First-principles data

Compound  Space group  System  Theory  Remark  Result
BaMgPH  No. 129  -  HSE06 hybrid DFT  -  theoretical smallest valence-to-conduction band gap at the same k-point 2.321 eV; G_VRH 28.55 GPa; Young's modulus (Voigt–Reuss–Hill average) 69.88 GPa; elastic stiffness coefficient c11 101.5 GPa; elastic stiffness coefficient c12 12.25 GPa; elastic stiffness coefficient c13 26.94 GPa
Pb₄ZnS₂Se₃  No. 166  -  HSE12s+SOC  -  mean atomic volume 25.8 Å³ per atom
CoV  Pm-3m  -1% uniaxial strain along [110]  CHGNet 0.3.0 (machine-learned potential)  -  mean atomic volume 12.2 Å³ per atom
Ca2Rh  I4/mcm  -  OFR2  doubtful: it includes the strain energy of another functional's geometry  energy difference ΔE with respect to the Fm3̄m phase -108.2 meV/atom